First-principles data

Crystal & Space group & System & Theory & Result \\
\hline
PbHgCa & P6_3/mmc & - & r²SCAN+rVV10 & volumetric mass density 9.01 g/cm³; E_hull (compound itself excluded from the hull) 98 meV/atom; cohesive energy 2.45 eV/atom; density of states at the Fermi level 0.37 per eV per atom \\
Rh5Ge3 & Pbam & (1 0 0) surface plane & r2SCAN & WF 4.5 eV \\
GaPt3B & R32 & - & r2SCAN & modulus of rigidity (G) 35 GPa; elastic modulus (E) 98 GPa \\
Au2Ta3N & P4_132 & - & r2SCAN & K0 253 GPa \\